Computed values

At the LDA level, RuNiCu2Al4 in Cmmm (remark: doubtful: it includes the strain energy of another functional's geometry) shows an energy of formation of -0.46 eV per atom. At the PBEsol level, monoclinic AlGaInO6Sc in No. 8 shows a mean distance from Al to its 4 nearest neighbours of 1.820 Å and a mean distance from Sc to its 4 nearest neighbours of 1.995 Å. At the PW91 level, titanium on the bismuth site in tetragonal Bi2ClLuO4 in No. 123 (doped with 25% titanium) shows a net spin moment of the cell of 1 μB and a largest spin moment on one atom of 0.839 μB. At the PET-OMat-S (machine-learned potential) level, ScInN2 in R-3m shows an energy of formation of -0.84 eV per atom. According to PBEsol, monoclinic ordered In0.5Ga0.5As0.5Sb0.25P0.25 in No. 6 has a mean distance from Sb to its 4 nearest neighbours of 2.725 Å and a mean distance from P to its 4 nearest neighbours of 2.514 Å. At the rev-vdW-DF2 level, a free-standing 2D crystal of β-zirconium nitride chloride (2 layers thick) shows a mean electron mass of 0.58 electron masses. At the PBE level, the (1 0 0) surface of monoclinic N5Sc4Y in No. 12 (slab thickness = 9.4 Å) shows an ionization potential of 3.77 eV. According to PBE, the (10-10) surface of hexagonal zirconium mononitride in No. 194 (slab thickness = 5.5 Å) has a mean distance to the nearest neighbour of 2.207 Å, a distance between the film's outermost nuclei of 4.069 Å and a shortest distance between two atoms of 2.187 Å. According to MACE-MPA-0 (machine-learned potential), CoNiTe4 in P-3m1 has an energy of formation of -0.25 eV per atom. At the PBE+D3 level, a (110) film of ZnSnSb2 (about 9 Å thick) shows an electron affinity of 4.42 eV. At the PET-MAD-S 1.6 (machine-learned potential) level, a neutral carbon vacancy in orthorhombic CSi5 in No. 44 (silicon-rich, 30 atoms/cell) shows a defect formation energy of 2.41 eV. At the HSE06@PBE level, the (11-20) surface of LiYS2 in R-3m (5.8 Å film) shows a calculated smallest direct gap of 2.438 eV. According to PBEsol, the (1 0 0) surface of tetragonal CoNiPt in No. 129 (slab thickness = 5.3 Å) has a calculated band gap of 0.00 eV. According to vdW-DF2, chalcopyrite In0.5Ga0.5P (remark: doubtful: it includes the strain energy of another functional's geometry) has an energy of formation of -0.22 eV per atom. At the PBE level, the (1 1 0) surface of B2 CuSc (slab thickness = 18.5 Å) shows a work function of 3.55 eV. At the HSE06@PBE level, a free-standing 2D crystal of 3R-molybdenum diselenide (2 layers thick) (remark: doubtful) shows an ionization potential of 5.21 eV.